Computed values

At the DFT-r2SCAN level, rhombohedral Ca5 Sr3 (11-20) (R-3m, No. 166) (4.0 Å thin film) shows a work function of 2.7 eV.